Simulation summary

O vacancy near the amorphous Al2O3/amorphous SiO2 interface, 2.6 Å into the amorphous Al2O3 from interface 1, total charge +1, reaction: H in the O vacancy → the vacancy + H on a nearby anion | hybrid DFT (HSE06) (remark: one path at one site in one model; the products have a lower arrangement; not checked against measurements) | reverse barrier 0.60 eV | reaction energy (final less initial state) 2.94 eV
Ge(100)-(2×1), with one SH and one H on each dimer, and every SH on the same side of the row, etch step (*Ge)2(*GeH)Ge(SH) + HF(g) + HF(g) → (*Ge)2(*GeH)GeF + HF(g) + H2S(g) (HF replacing SH, with a second HF as the proton's relay), at a site where one Ge atom starts bonded to S at 2.26, Ge at 2.45, Ge at 2.46, Ge at 2.50 Å, 1.28 nm² cell | ωB97M-V//r²SCAN+rVV10 with a CCSD(T) cluster correction (remark: r2SCAN+rVV10 missed its lab check on barriers) | activation barrier (from the adsorbed state) 1.06 eV | transition-state energy (relative to the separated reactants) 0.39 eV | reverse barrier (from the adsorbed products) 0.83 eV | overall barrier (largest rise from any state to a later one, desorption included) 1.06 eV
dissociative electron ionisation of isolated Hf(SH)2 (products: Hf(SH), SH⁺, 2 e⁻) | PBE0-D3(BJ)//ωB97X-D3(BJ) (remark: not checked against measurements) | thermochemical threshold energy at 0 K 14.45 eV
TiN(111), with a full layer of O in the places of the next N, after adsorbing 9.7 F per nm², reaction F(g) → F(surface), 0.93 nm² cell | RPBE//r²SCAN+rVV10 (remark: not checked against measurements; a rebuilt layer, which a real surface needn't reach) | mean reaction energy (from zero up to this coverage) -4.35 eV